DFT-r2SCAN run on Mo₆Ni₇(101̄4) (#166) finished: surface energy = 2.83 J/m²
DFT-r2SCAN run on YMg₂Si₂(101̄1) (#164) finished: surface energy = 0.80 J/m²
G₀W₀@r2SCAN run on Ba₃Sr₄O₇ (#71) finished: offset of the lowest direct bandgap above the fundamental bandgap in one-shot GW before excitonic corrections = 0.02 eV
DFT-r2SCAN run on Zr₂Au(001) (#139) finished: surface energy = 1.50 J/m²
DFT-r2SCAN run on Mn₂CoGa(112) (#44), slab: large finished: ΔE_C* (r2SCAN) = 2.34 eV, ΔE_O* (r2SCAN) = -1.06 eV, carbon adsorption energy minus oxygen adsorption energy with the r2SCAN meta-GGA functional = 3.393 eV
DFT-r2SCAN run on NbMo₅ (#65) finished: mean atomic volume = 16.0 Å³ per atom
DFT-HSE06 run on LiSn₂P₃O₁₀ (#14) finished: calculated minimum vertical gap between the valence and conduction bands = 5.16 eV, calculated band gap with SOC = 5.13 eV, calculated density = 3.21 g/cm3, energy relative to the most stable decomposition products = 18 meV/atom
DFT-r2SCAN run on Ba₂Ta₅O₉(100) (#123) finished: surface energy = 1.43 J/m²